Simulation summary

1. (11-20) InTi₄SbN₂ surface (P-6m2), 4.7-Å-thick slab: r²SCAN+D3(BJ)-ATM density of states within about 0.2 eV of the Fermi energy 0.557 states/eV per atom
2. Ni₂Mo, (001)-oriented film, around 11 angstroms thick, outermost nickel swapped out for silicon: DFT-LDA density of states within about 0.2 eV of the Fermi energy 0.673 states/eV per atom
3. PaO2 (Fm-3m): GGA-PBEsol density of states within about 0.2 eV of the Fermi energy 0.925 states/eV per atom, mean Fermi velocity ⟨vF⟩ 1.960 10⁵ m/s
4. (110) CuMo surface (P4/mmm), 7.2-Å-thick slab: HSE density of states within about 0.2 eV of the Fermi energy 0.640 states/eV per atom
5. Ni₃Rh₂ (Immm): HSE12s density of states within about 0.2 eV of the Fermi energy 0.362 states/eV per atom, spin polarization around the Fermi energy -41.48 %, largest local spin magnetic moment μ_spin 1.283 Bohr magnetons
6. (110) InMgLi₂ surface (Fm-3m), 7.0-Å-thick slab: HSE12s+SOC density of states within about 0.2 eV of the Fermi energy 0.412 states/eV per atom
7. (110) Al₃V₂ surface (P4/m), 8.5-Å-thick slab: r²SCAN+rVV10 density of states within about 0.2 eV of the Fermi energy 0.634 states/eV per atom
8. (110) Pd₄ZrCa₃ surface (P4/mmm), 4.8-Å-thick slab: HISS density of states within about 0.2 eV of the Fermi energy 0.428 states/eV per atom
9. (100) CuIr surface (C2/m), 10.7-Å-thick slab: r²SCAN+SOC density of states within about 0.2 eV of the Fermi energy 1.104 states/eV per atom
10. (10-10) InRuLa surface (P-62m), 19.3-Å-thick slab: HISS density of states within about 0.2 eV of the Fermi energy 0.458 states/eV per atom
11. Al₃AgNi₂ (P3m1): r²SCAN density of states within about 0.2 eV of the Fermi energy 0.403 states/eV per atom
12. Al₃CoLa₃Si₂, (10-10)-oriented film, thickness t ≈ 12 Å (ordered-cell indices), Lu substitution at the outermost La sites: r²SCAN density of states within about 0.2 eV of the Fermi energy 0.495 states/eV per atom
13. CuPdZrMg (F-43m): r²SCAN density of states within about 0.2 eV of the Fermi energy 0.750 states/eV per atom, mean Fermi velocity ⟨vF⟩ 4.209 10⁵ m/s
14. CuGaSn (R-3m), (11-20) surface, 10.7 Å film: HISS (remark: doubtful) density of states within about 0.2 eV of the Fermi energy 0.272 states/eV per atom
15. (001) GdFeO3-type MnBiO₃ surface, 10.8-Å-thick slab: BEEF-vdW density of states within about 0.2 eV of the Fermi energy 0.095 states/eV per atom, spin polarization around the Fermi energy 100 %, largest local spin magnetic moment μ_spin 3.660 Bohr magnetons
16. (110) PdIrHfSc surface (F-43m), 4.6-Å-thick slab: r²SCAN density of states within about 0.2 eV of the Fermi energy 0.713 states/eV per atom